Calculated properties

| Compound | Symmetry | System | Method | Remark | Result |
|---|---|---|---|---|---|
| a shorted capacitor of polar (Pca21) Hf0.5Zr0.5O2 (001) between O-ended RuO2(100) electrodes | - | 8 cation planes thick, ordered alloy, rutile RuO2 strained to fit the film, abrupt single-domain model, polarization counted from cubic fluorite, polarized from bottom to top, with one O moved from the film's outermost layer into the electrode at the bottom interface, one per 79 Å², neutral cell | r2SCAN+rVV10 | not checked against measurements; the film became distorted at an interface | distance from the vacancy to the nearest Ru atom after relaxation 2.15 Å; distance from the vacancy to the nearest O atom after relaxation 2.05 Å; distance from the vacancy to the nearest Hf atom after relaxation 2.16 Å; distance from the moved O to the nearest Ru (after relaxation) 1.88 Å; distance from the moved O to the nearest O (after relaxation) 2.12 Å |
| LuOs<sub>2</sub>Si<sub>2</sub> | I4/mmm, #139 | (111) top surface, current along [1-10], single crystal with fully diffuse surfaces | r2SCAN + a Boltzmann size-effect model | not checked against measurements; its bulk resistivity comes from a calculation that missed its lab check | electrical resistivity as a 5 nm thin film at 295 K 30.1 micro-ohm cm; electrical resistivity as a 10 nm thin film at 295 K 25.9 micro-ohm cm; electrical resistivity as a 20 nm thin film at 295 K 23.6 micro-ohm cm |
| amorphous SiO<sub>2</sub> surface with an OH density of 4.1 nm⁻² | - | triethylaluminium adsorbed on a full inhibitor layer of (dimethylamino)trimethylsilane (bound by SiMe3(NMe2) + H* → SiC3H9* + C2H7N; 2.8 per nm²), less one molecule per cell,, 1.45 nm² cell | r2SCAN+rVV10 | not checked against measurements; one patch of a glass that a learned potential made; the slab has a lower form | molecular ΔE<sub>ads</sub> (negative for binding) -1.08 eV |
| amorphous La2O3 | - | reaction La-O + HF → La-F + H-O of one molecule with one La-O bond, lowest found in a search over such bonds | rev-vdW-DF2 on r2SCAN+rVV10 geometries | the same calculation in r2SCAN+rVV10 missed its lab check on reaction energies; a learned potential made the glass; the search is unsure in glasses with a metal; the attacked bond doesn't fully break | reaction energy relative to the gas-phase molecule and the pristine glass (negative = exothermic) -2.91 eV |
| clean (010) face of orthorhombic NiSi (Pnma, shortest axis b) | - | O atom (in C2F3O; bonded to C, and to Si of the surface) of reacted CF3COOH (split into OH (on Si) and C2F3O (on Ni and Si)), coverage 0.89 per nm² | PBEsol ΔSCF on r2SCAN+rVV10 geometries | its lab check passed, but had no case like this; the thin slab distorts; the surface is metastable, as it has a lower form; other products may be lower | O 1s core-level binding energy relative to E<sub>F</sub> (calibrated against one experimental peak) 531.46 eV |
| Hf(OtBu)4 adsorbed on hydroxylated monoclinic HfO2(-111), with 2.3 terminal OH and 2.3 bridging OH per nm² | - | coverage 0.57 per nm², intact | ωB97M-V//r2SCAN+rVV10 | not checked against measurements | adsorption energy (negative if bound) -3.48 eV |
| Hf(OMe)4 adsorbed on amorphous Si2N2O with 1.7 NH2, 3.4 OH and 3.4 NH per nm² | - | coverage 0.85 per nm², intact | HSE06-D3//r2SCAN+rVV10 | not checked against measurements; one small patch, and a learned potential made the glass; counts from the monomer, though the vapour can be largely dimers; the surface is metastable, as it has a lower form | adsorption energy (negative if bound) -1.56 eV |
| a-InGaZnO<sub>4</sub> (cooling rate 3 K/ps) | - | H atom (neighbours Ga at 1.70 Å (which has 4 O), Zn at 1.87 Å (4 O); nearest O at 2.30 and 2.39 Å) at interstitial H (charge -1; as H on metal; nearest metals Ga at 1.7 Å, Zn at 1.9 Å, Ga at 2.4 Å, Ga at 2.6 Å and Ga at 3.2 Å) | r2SCAN meta-GGA | such values missed their lab check, which had only other elements; a learned potential made the glass; usually not the lowest form at this charge | quadrupolar coupling C_Q(²H) 0.040 MHz; quadrupole asymmetry parameter η 0.68 |
| the aqueous cleavage of the Hf-O bond of Hf(OH)2F-OHf(OH)3 (a cluster model of HfO2) by water | - | 3 further explicit waters, in pure water, hydrolysis | ωB97M-V/C-PCM//B3LYP-D4 | this method missed its lab check; includes the metal's uptake of water; the metal may hold too few waters; forms with a further bridge, which can be much lower, were left out | ΔG of the reactant complex vs. separated reactants (25 °C) -178.2 kJ/mol; ΔG(separated reactants → TS) at 25 °C for Hf–O rupture -109.0 kJ/mol; free energy of the product complex with respect to the isolated reactants at 25 °C -125.5 kJ/mol |
| the reaction BCl3* → BCl2* + Cl* on Mo(110) | - | - | harmonic transition-state theory on r2SCAN+rVV10//rev-vdW-DF2 | the same calculation in rev-vdW-DF2 missed its lab check on barriers | log10 of the forward rate constant in s⁻¹ at 200 °C 12.3; log10 of the forward rate constant in s⁻¹ at 300 °C 12.4; log10 of the forward rate constant in s⁻¹ at 400 °C 12.5; log10 of the reverse rate constant in s⁻¹ at 300 °C, per site at unit coverages 2.9; reactive sticking coefficient at 300 °C (log10) 0.0 |
| polar dissociation of an isolated SnCl<sub>2</sub>(CO) molecule to SnCl(CO)⁺ and Cl⁻ by electron impact | - | - | PBE0-D3(BJ)//ωB97X-D3(BJ) | not checked against measurements | reaction threshold energy from thermochemistry at 0 K 7.26 eV |
| CH<sub>3</sub>NC(CH<sub>3</sub>)NCO_ads on copper (111) | - | - | r2SCAN+rVV10//rev-vdW-DF2 | the same calculation in rev-vdW-DF2 missed its lab check | adsorption energy E<sub>ads</sub> (negative = bound) -1.67 eV; E<sub>form</sub> using CH<sub>4</sub>, NH<sub>3</sub>, H<sub>2</sub>O and H<sub>2</sub> gases as references 5.79 eV |
| beta-N<sub>4</sub>Si<sub>3</sub> | - | interstitial silicon (Si<sub>i</sub>), in its lowest form at each charge | DD-r2SCAN | the supercell may bias an open shell's anisotropy; not checked against measurements | minimum eigenvalue of the elastic dipole tensor P(q = +1), electron chemical potential at the VBM (positive for a defect that expands the host) -0.4 eV; middle eigenvalue of the elastic dipole tensor, charge state +1, E<sub>F</sub> at the valence band maximum (positive for lattice expansion) 10.9 eV; largest elastic dipole eigenvalue at charge +1, Fermi energy at the valence-band maximum (positive if the lattice expands) 10.9 eV |
| the gas-phase dissociative ionization e⁻ + ZnCl(OtBu) → Zn(OtBu)⁺ + Cl + 2 e⁻ | - | - | PBE0-D3(BJ)//ωB97X-D3(BJ) | not checked against measurements | reaction threshold energy from thermochemistry at 0 K 12.41 eV |
| bare W(110) | - | reaction Ta(NtBu)(NMe2)3 → Ta(NtBu)(NMe2)2* + NMe2* (Ta(NtBu)(NMe2)3 = (tert-butylimido)tris(dimethylamido)tantalum), 1.13 nm² cell, gas at 10 Pa | transition-state theory on r2SCAN+rVV10 | this method missed its lab check on sticking probabilities; the product can fall back, so it assumes a further step that takes 1 s | log10 of the site-normalized net reaction rate in s⁻¹ at 150 °C, with competing channels neglected 4.1; log10 of the site-normalized net reaction rate in s⁻¹ at 250 °C, with competing channels neglected 3.9; log10 of the site-normalized net reaction rate in s⁻¹ at 350 °C, with competing channels neglected 3.6; log10 of the site-normalized net reaction rate in s⁻¹ at 450 °C, with competing channels neglected 3.3 |
| 2H-WSe2 | P63/mmc | Hf on W's site | HSE06 hybrid DFT | spin-orbit coupling matters here, and is left out; less sure for a partly filled d or f shell | charge-state transition level (-1/-2) referenced to the VBM 0.76 eV; charge-state transition level (-1/-2) under the CBM 0.75 eV |
| bare Co(0001) surface | - | surface Co atom (bonded to 9 Co, and to Mo of the adsorbate; 0.2 Å below the adsorbate-free surface's top heavy atom) beside the adsorbed product of the step MoOCl4 → MoOCl3* + Cl*, coverage 1.19 per nm² | RPBE ΔSCF on r2SCAN+rVV10 geometries | its lab check passed, but had no case like this; the product may have lower forms; about the mean of a spin-split line | E<sub>B</sub>(Co 2p3/2) − E<sub>B</sub>(substrate Co 2p3/2) 0.14 eV |
| *SiBrI<sub>2</sub> → *SiBrI + *I on TaSi<sub>2</sub>(10-12) (Si-terminated) | - | - | rev-vdW-DF2 | - | d<sub>TS</sub>(Si-I), breaking bond 3.26 Å; magnitude of the imaginary vibrational wavenumber at the saddle point, slab kept rigid 50 cm^-1; net Bader charge of the adsorbate at the transition state -0.53 e; ZPVE correction to the forward barrier height -0.01 eV |
| e + CF<sub>3</sub>OCF=CF<sub>2</sub> → CF<sub>3</sub>OCCF<sub>2</sub> + F+ + 2e (dissociative ionization, gas phase) | - | parent molecule: perfluoro(methyl vinyl ether) | r2SCAN-D4//ωB97X-D3(BJ) | - | reaction threshold energy from thermochemistry at 0 K 22.65 eV |
| solid Ti(C18H15As)Cl4 (C18H15As has SMILES c1ccc([As](c2ccccc2)c2ccccc2)cc1) | - | molecular crystal, space group P21/c, 4 formula units per primitive cell | PBE0-D4//rev-vdW-DF2 | the same calculation in rev-vdW-DF2 missed its lab check on differences between like compounds | sublimation energy excluding zero-point and thermal contributions 148.3 kJ/mol; enthalpy of sublimation at 298 K, estimated as the static sublimation energy minus 2RT 143.3 kJ/mol; D4 term of the sublimation energy excluding zero-point and thermal effects 158.7 kJ/mol |
| Si(100)-(2×1), with one H on each dimer atom | - | reaction Si-H* + TiBr4 → Si-TiBr3* + HBr, 1.18 nm² cell | HSE06-D3(BJ)//r2SCAN+rVV10 | r2SCAN+rVV10 missed its lab check on barriers | surface reaction barrier starting from the adsorbed state 1.45 eV; E<sub>TS</sub> relative to the separated reactants 0.80 eV |
| clean monoclinic ZrO<sub>2</sub>(-111) slab | - | C atom (bonded to H, 2 C and Hf; one of 5 alike) of intact adsorbed HfCp(NMe2)3, coverage 0.75 per nm² | HSE06 ΔSCF on r2SCAN+rVV10 geometries | its lab check passed, but had no case like this | C 1s XPS peak position on a binding-energy scale zeroed at the adsorbate-free surface's vacuum level and calibrated with one measured line 289.59 eV |
| gas-phase reaction AlCl2(NC4H8) → AlCl2 + NC4H8 | - | NC4H8: pyrrolidino | a collision-limit estimate on ωB97M(2)//PBE0-D3(BJ) | not checked against measurements | log10 of the upper limit to the high-pressure-limit rate constant (s⁻¹) at 200 °C -23.4; log10 of the upper limit to the high-pressure-limit rate constant (s⁻¹) at 300 °C -15.8; log10 of the upper limit to the high-pressure-limit rate constant (s⁻¹) at 400 °C -10.5 |
| SiH<sub>2</sub>F(a) → SiHF(a) + H(a) on Ti<sub>5</sub>Si<sub>3</sub>(0001)-Si/Ti | - | - | rev-vdW-DF2 | the program warned about an electronic state | d<sub>TS</sub>(Si-H), breaking bond 2.07 Å; magnitude of the imaginary vibrational wavenumber at the saddle point, slab kept rigid 604 cm^-1; net Bader charge of the adsorbate at the transition state -1.19 e; ZPVE correction to the forward barrier height -0.07 eV |